Computed values

- a-InGaZnO (In:Ga:Zn = 5:1:6), O atom (bonded to 1 In and 3 Zn; 3.57 Å from the defect) at an O vacancy (charge 0; the missing O was bonded to 2 In and 2 Zn; nearest metals In at 1.4 Å, Zn at 2.2 Å, Zn at 2.6 Å, Zn at 2.6 Å and In at 2.7 Å): HSE06 on r²SCAN geometries (remark: such values missed their lab check; a learned potential made the glass) ¹⁷O C_Q -2.71 MHz
- a-InGaZnO4 at a low density of 4.75 g/cm³, O atom (bonded to 1 In and 3 Zn; 3.28 Å from the defect) at an O vacancy holding one H (charge -1; as H on metal; the missing O was bonded to 3 In; nearest metals In at 1.6 Å, In at 1.9 Å, In at 2.1 Å, Zn at 3.0 Å and Zn at 3.3 Å): r2SCAN (remark: such values missed their lab check; a learned potential made the glass; it may ionize in a larger cell; metals trap two of the electrons, and in HSE06 such forms are almost never as stable as charge +1) ¹⁷O C_Q 2.42 MHz, asymmetry parameter of the nuclear quadrupole interaction 0.34
- a-InGaZnO (In:Ga:Zn = 1:1:2), O atom (neighbours Zn at 1.98 Å (which has 3 O), In at 2.08 Å (6 O), In at 2.16 Å (6 O); 3.37 Å from the defect) at an O vacancy (charge 0; the missing O was bonded to 1 In and 2 Zn; nearest metals In at 1.8 Å, Zn at 1.8 Å, Zn at 2.2 Å, Zn at 2.8 Å and In at 3.4 Å): HSE06 on r²SCAN geometries (remark: such values missed their lab check; a learned potential made the glass) ¹⁷O C_Q 3.31 MHz, asymmetry parameter of the nuclear quadrupole interaction 0.78
- a-InGaZnO (In:Ga:Zn = 3:1:2), O atom (bonded to 1 In, 1 Ga and 2 Zn; to 1 In, 1 Ga and 1 Zn without the defect; 2.77 Å from the defect) at an O vacancy holding two H (charge +2; as one H on metal and a hydroxyl; the missing O was bonded to 1 In, 1 Ga and 2 Zn; nearest metals Zn at 1.7 Å, Ga at 2.0 Å, Zn at 2.1 Å, In at 3.0 Å and Ga at 3.4 Å): HSE06 on r²SCAN geometries (remark: such values missed their lab check; a learned potential made the glass; includes a lasting rearrangement of the glass) ¹⁷O C_Q -2.52 MHz
- a-InGaZnO (In:Ga:Zn = 10:1:1), O atom (bonded to 3 In at 2.08 to 2.17 Å) (the lower in coupling of 2 such), quenched sample no. 4, free of defects: LAK on r²SCAN geometries (remark: such values missed their lab check; a learned potential made the glass) ¹⁷O C_Q 3.95 MHz
- amorphous form of In2O3, O atom (bonded to 4 In; 3.65 Å from the defect) at an O vacancy holding one H (charge +1; as H on metal; the missing O was bonded to 3 In; nearest metals In at 1.9 Å, In at 2.0 Å, In at 2.9 Å, In at 3.6 Å and In at 3.7 Å): HSE06 on r²SCAN geometries (remark: such values missed their lab check; a learned potential made the glass; the sign means little, as η is near 1) ¹⁷O C_Q -1.81 MHz
- amorphous In-Ga-Zn oxide (In:Ga:Zn = 1:3:2), O atom (bonded to 3 Ga; to 1 In and 2 Ga without the defect; 3.36 Å from the defect) at an O vacancy (charge +2; the missing O was bonded to 1 In, 1 Ga and 1 Zn; nearest metals In at 2.4 Å, Zn at 2.4 Å, Ga at 3.2 Å, Ga at 3.3 Å and In at 3.4 Å): r2SCAN (remark: such values missed their lab check; a learned potential made the glass; includes a lasting rearrangement of the glass; the sign means little, as η is near 1) ¹⁷O C_Q 5.67 MHz, asymmetry parameter of the nuclear quadrupole interaction 0.92
- amorphous In-Ga-Zn oxide (In:Ga:Zn = 4:1:1), O atom (bonded to 2 In, 1 Ga and 1 Zn at 1.92 to 2.53 Å), defect-free, quenched sample 4: LAK on r²SCAN geometries (remark: such values missed their lab check; a learned potential made the glass) ¹⁷O C_Q 2.76 MHz
- a-InGaZnO (In:Ga:Zn = 5:1:3), O atom (bonded to 2 In and 2 Zn at 1.95 to 2.20 Å), quenched sample no. 4, free of defects: r2SCAN (remark: such values missed their lab check; a learned potential made the glass) ¹⁷O C_Q -1.80 MHz, asymmetry parameter of the nuclear quadrupole interaction 0.87
- amorphous In-Zn-O with In:Zn = 5:1, O atom (bonded to 4 In at 2.17 to 2.31 Å) (the higher in coupling of 2 such), quenched sample no. 2, free of defects: r2SCAN (remark: such values missed their lab check; a learned potential made the glass; the sign means little, as η is near 1) ¹⁷O C_Q 1.75 MHz, asymmetry parameter of the nuclear quadrupole interaction 0.99
- amorphous In-Ga-Zn oxide (In:Ga:Zn = 2:1:1), O atom (bonded to 1 In and 2 Zn; 3.98 Å from the defect) at interstitial H (charge +1; as a hydroxyl; nearest metals In at 2.6 Å, Ga at 2.6 Å, In at 2.7 Å, Ga at 2.8 Å and In at 2.8 Å): r2SCAN (remark: such values missed their lab check; a learned potential made the glass) ¹⁷O C_Q 4.16 MHz, asymmetry parameter of the nuclear quadrupole interaction 0.44
- a-InGaZnO (In:Ga:Zn = 1:3:6), O atom (bonded to 2 Ga and 2 Zn; 3.21 Å from the defect) at an O vacancy (charge +2; the missing O was bonded to 1 In and 2 Zn; nearest metals In at 2.3 Å, Zn at 2.6 Å, Zn at 2.9 Å, Zn at 2.9 Å and Zn at 3.1 Å): LAK on r²SCAN geometries (remark: such values missed their lab check; a learned potential made the glass) ¹⁷O C_Q -1.55 MHz
- a-InGaZnO (In:Ga:Zn = 1:2:1), O atom (bonded to 1 In and 2 Ga; 3.35 Å from the defect) at an O vacancy (charge +2; the missing O was bonded to 3 Ga; nearest metals Ga at 2.5 Å, Ga at 2.7 Å, Ga at 3.3 Å, Zn at 3.3 Å and Zn at 3.4 Å): LAK on r²SCAN geometries (remark: such values missed their lab check; a learned potential made the glass; includes a lasting rearrangement of the glass) ¹⁷O C_Q 4.21 MHz
- amorphous In-Ga-Zn oxide (In:Ga:Zn = 1:1:4), O atom (bonded to 2 Ga and 1 Zn; 3.30 Å from the defect) at an O vacancy holding one H (charge +1; as H on metal; the missing O was bonded to 1 In, 1 Ga and 2 Zn; nearest metals Ga at 1.9 Å, Zn at 2.0 Å, In at 2.5 Å, Zn at 2.6 Å and Zn at 3.3 Å): LAK on r²SCAN geometries (remark: such values missed their lab check; a learned potential made the glass) ¹⁷O C_Q 4.19 MHz
- amorphous In-Ga-O with In:Ga = 1:5, O atom (bonded to 3 Ga at 1.85 to 2.03 Å), quenched sample no. 2, free of defects: r²SCAN with semicore states (remark: such values missed their lab check; a learned potential made the glass) ¹⁷O C_Q 5.63 MHz
- a-InGaZnO (In:Ga:Zn = 3:1:1), O atom (bonded to 3 In; 3.24 Å from the defect) at interstitial H (charge +1; as a hydroxyl; nearest metals Ga at 2.6 Å, In at 2.6 Å, In at 2.6 Å, In at 3.0 Å and Zn at 3.2 Å): LAK on r²SCAN geometries (remark: such values missed their lab check; a learned potential made the glass) ¹⁷O C_Q 4.59 MHz
- a-InGaZnO (In:Ga:Zn = 2:2:1), O atom (bonded to 2 In, 1 Ga and 1 Zn; 3.89 Å from the defect) at interstitial H (charge -1; as H on metal; nearest metals Zn at 1.6 Å, In at 1.9 Å, In at 3.0 Å, Zn at 3.3 Å and Zn at 3.3 Å): HSE06 on r²SCAN geometries (remark: such values missed their lab check; a learned potential made the glass; usually not the lowest form at this charge; includes a lasting rearrangement of the glass) ¹⁷O C_Q 2.59 MHz
- amorphous In-Ga-O with In:Ga = 1:1, O atom (bonded to 1 In and 3 Ga at 1.89 to 2.18 Å), quenched sample no. 3, free of defects: r²SCAN with semicore states (remark: such values missed their lab check; a learned potential made the glass; the sign means little, as η is near 1) ¹⁷O C_Q -2.76 MHz
- amorphous In-Ga-O with In:Ga = 1:2, O atom (bonded to 2 In and 1 Ga; 3.67 Å from the defect) at interstitial H (charge -1; as a hydroxyl; nearest metals Ga at 2.5 Å, In at 2.6 Å, Ga at 2.6 Å, In at 2.8 Å and Ga at 2.9 Å): HSE06 on r²SCAN geometries (remark: such values missed their lab check; a learned potential made the glass; metals trap two of the electrons, and in HSE06 such forms are almost never as stable as charge +1; includes a lasting rearrangement of the glass) ¹⁷O C_Q 5.02 MHz
- amorphous Ga-Zn-O with Ga:Zn = 1:5, O atom (bonded to 1 Ga and 2 Zn at 1.81 to 2.01 Å), quenched sample no. 2, free of defects: r2SCAN (remark: such values missed their lab check; a learned potential made the glass) ¹⁷O C_Q 4.55 MHz, asymmetry parameter of the nuclear quadrupole interaction 0.24
- amorphous In-Ga-O with In:Ga = 3:1, O atom (bonded to 4 In at 2.09 to 2.32 Å), quenched sample no. 4, free of defects: HSE06 on r²SCAN geometries (remark: such values missed their lab check; a learned potential made the glass) ¹⁷O C_Q 3.56 MHz
- amorphous Ga-Zn-O with Ga:Zn = 2:1, O atom (bonded to 3 Ga; 2.88 Å from the defect) at an O vacancy holding two H (charge 0; as two H on metals; the missing O was bonded to 3 Ga; nearest metals Ga at 1.9 Å, Ga at 2.0 Å, Ga at 2.4 Å, Ga at 3.3 Å and Ga at 3.4 Å): r2SCAN (remark: such values missed their lab check; a learned potential made the glass) ¹⁷O C_Q 6.25 MHz, asymmetry parameter of the nuclear quadrupole interaction 0.34
- a-InGaZnO (In:Ga:Zn = 4:2:3), O atom (bonded to 2 In, 1 Ga and 1 Zn; 3.77 Å from the defect) at interstitial H (charge +1; as a hydroxyl; nearest metals Zn at 2.4 Å, Zn at 2.5 Å, Ga at 2.6 Å, In at 2.7 Å and In at 2.8 Å): r2SCAN (remark: such values missed their lab check; a learned potential made the glass) ¹⁷O C_Q -3.16 MHz, asymmetry parameter of the nuclear quadrupole interaction 0.36
- a-InGaZnO (In:Ga:Zn = 2:1:3), O atom (bonded to 3 In; to 3 In and 1 Zn without the defect; 1.52 Å from the defect) at an O vacancy holding two H (charge +2; as one H on metal and a hydroxyl; the missing O was bonded to 1 In and 2 Zn; nearest metals Zn at 1.9 Å, In at 2.2 Å, Zn at 2.4 Å, In at 3.1 Å and Zn at 3.6 Å): LAK on r²SCAN geometries (remark: such values missed their lab check; a learned potential made the glass) ¹⁷O C_Q 3.47 MHz